monoclinic NiAsS₃ (No. 12) was studied in r²SCAN+rVV10, where its volume equals 19.3 Å³ per atom.
hexagonal hafnium copper germanide (HfCuGe) (No. 189) was studied in r²SCAN, where its volume equals 15.8 Å³ per atom.
monoclinic WSn₄Cd₃Ag₈Se₁₂S₄ (No. 8) was studied in r²SCAN+rVV10, where its volume equals 26.6 Å³ per atom.
Within r²SCAN+rVV10, Ag5Ga (C2/m) is found to have a volume of 16.7 Å³ per atom.